Computed values

According to HSE12, an iron dopant on a manganese site in Ge1 Mn1 Sc1 [P4/nmm, no. 129] (1-in-8 replacement) has a DOS within ~0.4 eV of EF of 0.268 states/eV per atom, a spin polarization P close to the Fermi level of -43.33 %, a net spin magnetic moment per cell of 28.9 μB and a maximum local spin moment of 3.937 μB.
According to r2SCAN, Ag4 Ge2 Hg2 S1 Se4 Te3 [P1, no. 1] (remark: doubtful: it includes the strain energy of another functional's geometry) has an Ag2HgGeS2Se2–Ag2HgGeTe2Se2 mixing energy (C2 endmembers as reference) of 10.05 meV per atom.
At the PET-OMat-S (machine-learned potential) level, the (11-20) surface of BaNiCu2 [R-3m] (6.2 Å film) shows a surface energy γ of 0.88 J m⁻².
At the HSE06 level, the (001) Cu13 Ni2 surface [P-1, no. 2] (13.9 Å slab) shows a calculated energy gap of 0.00 eV.